DFT results

[HSE] tetragonal Sc4Ir3Ni [I4/mmm, tetragonal]: density of states within about 0.4 eV of the Fermi level = 0.307 states/eV per atom
[r²SCAN+SOC] AlB2-type ZrB2 [P6/mmm, hexagonal], substitutional ruthenium on the zirconium site (Ru_Zr), 1 in 8: density of states within about 0.4 eV of the Fermi level = 0.226 states/eV per atom
[mBEEF] monoclinic HfTa2TiSe8 [Cm, monoclinic]: density of states within about 0.4 eV of the Fermi level = 0.385 states/eV per atom
[HSE12s] tetragonal TiW7 [P-4m2, tetragonal], substitutional rhenium on the tungsten site (Re_W) (site 2 of 3), 1 in 28: density of states within about 0.4 eV of the Fermi level = 0.513 states/eV per atom
[HSE] tetragonal ZrGaSe [P4/nmm, tetragonal], substitutional sulfur on the selenium site (S_Se), 1 in 8: density of states within about 0.4 eV of the Fermi level = 0.327 states/eV per atom
[r²SCAN] rhombohedral Ca4Mg3 [R-3, rhombohedral]: density of states within about 0.4 eV of the Fermi level = 0.829 states/eV per atom
[GGA-PBEsol] tetragonal MgCoNi2N [P4/mmm, tetragonal], neutral nitrogen vacancy defect (Vac_N), 30-atom cell: density of states within about 0.4 eV of the Fermi level = 0.766 states/eV per atom, spin polarisation near the Fermi level = -14.92 %, net spin moment of the cell = 6.562 μB, largest spin moment on one atom = 1.062 μB
[optPBE-vdW] tetragonal La8Ge5Te [I-4, tetragonal], substitutional tin on the germanium site (Sn_Ge) (site 1 of 2), 1 in 10: density of states within about 0.4 eV of the Fermi level = 0.769 states/eV per atom
[HSE] hexagonal La6RhTe2 [P-62m, hexagonal], substitutional bromine on the tellurium site (Br_Te), 25% Br: density of states within about 0.4 eV of the Fermi level = 0.746 states/eV per atom
[r²SCAN+rVV10+SOC] monoclinic Co2Ni2GeSi3 [Pm, monoclinic], neutral silicon vacancy defect (Vac_Si) (next to 4 Co, 2 Ni and 2 Si), 32-atom cell: density of states within about 0.4 eV of the Fermi level = 0.403 states/eV per atom
[r²SCAN+D3(BJ)-ATM] tetragonal ScPd2In7 [I4/mmm, tetragonal], neutral interstitial carbon (C_i), 30-atom cell: density of states within about 0.4 eV of the Fermi level = 0.333 states/eV per atom
[r²SCAN] LaLu2NiAl3Ge2 [Amm2]: density of states within about 0.4 eV of the Fermi level = 0.420 states/eV per atom, energy of mixing from Lu3NiAl3Ge2 and La3NiAl3Ge2 in the P-62m structure = 19.49 meV/atom
[r²SCAN] tetragonal DyCoIn5 [P4/mmm, tetragonal], substitutional magnesium on the indium site (Mg_In) (12-fold site), 1 in 20: density of states within about 0.4 eV of the Fermi level = 0.676 states/eV per atom, spin polarisation near the Fermi level = -41.95 %, net spin moment of the cell = 18.71 μB, largest spin moment on one atom = 4.709 μB
[r²SCAN] orthorhombic BaSr3Si6 [Amm2, orthorhombic]: density of states within about 0.4 eV of the Fermi level = 0.430 states/eV per atom
[WC] Ti2TaCu6 [P6/mmm], Li substituting for Cu, 16.7% Li: density of states within about 0.4 eV of the Fermi level = 0.613 states/eV per atom
[HSEsol] tetragonal LaTiAlGe2 [I-4m2, tetragonal], neutral antisite titanium on the aluminum sublattice (Ti_Al), 25-atom cell: density of states within about 0.4 eV of the Fermi level = 0.517 states/eV per atom